First-principles data

compound; symmetry; case; method; remark; result
CoV; No. 221; (110) surface plane, 12.1-Å-thick slab; rev-vdW-DF2; -; workfunction 4.9 eV
orthorhombic perovskite KNbO₃; -; tantalum substituting for niobium (Ta_Nb), substituted fraction x = 1/8; optB88-vdW; doubtful: it includes the strain energy of another functional's geometry; substitution energy -0.6 eV
HfTiTa2Ge2; I4mm; Nb substituting for Ta, 1 in 10; HSE06; -; density of states N(E) averaged over approximately E_F ± 0.4 eV 0.383 states/eV per atom
TiNbO4; Pmma; (100) surface, 7.8 Å film; HSE06; doubtful: it includes the strain energy of another functional's geometry; surface energy 0.4 J m⁻²